EAM (force field) gives Al8CuNiW2 (P4/mmm, tetragonal) (remark: doubtful: it relaxed to a cell whose proportions differ from the given one's by over 8%) a volume of 21 Å³/atom.
optB88-vdW predicts that AlB2-type hafnium diboride (P6/mmm, hexagonal) (+1.6% uniaxial deformation along [0001], cell otherwise fixed) has a lowest optical phonon at the zone centre (negative if imaginary) of 416.1 cm⁻¹.
PBEsol gives Fe2Pt3Ni3 (Pmmm) a density of states within about 0.2 eV of the Fermi level of 0.826 states/eV per atom, a spin polarisation near the Fermi level of -50.72 % and a largest spin moment on one atom of 3.097 μB.
PBE predicts that Ba2O6SnTi (P4/mmm, tetragonal) ((001) biaxial strain, ε = -1%) has a strain normal to the (001) plane of 0.733 %.
r²SCAN gives ordered AlAs0.5Sb0.5 (P-4m2, tetragonal) (uniaxial strain ∥ [100]: -2%) an electron effective mass of 0.19 m_e.
rVV10 predicts that MnPS4 (C2/m, monoclinic) has a mean distance from the Mn site to its 6 nearest neighbours of 2.490 Å.
LDA predicts that normal spinel magnesium orthostannate (at a pressure of 5 GPa) has a volume of 11 Å³/atom.
rigid-ion Morse (force field) predicts that CaO6SrTi2 (Amm2, orthorhombic) ((001) biaxial strain, ε = -3%) (remark: doubtful) has an energy relative to the unstrained cell of 25.39 meV/atom and a mean in-plane stress, positive in tension of -12.11 GPa.